VTiSe2Te2, free-standing 2D crystal, +2% in-plane biaxial strain by PET-OMat-S (machine-learned potential) → energy relative to the unstrained cell 5.845 meV/atom, mean in-plane stress, positive in tension 1.258 N/m
cubic ordered Zn2Sn0.5Si0.5O4 in F-43m, sheared by +3.6% between the [110] and [001] axes by DFT-PBEsol → energy relative to the unstrained cell 2.784 meV/atom, shear stress 2.335 GPa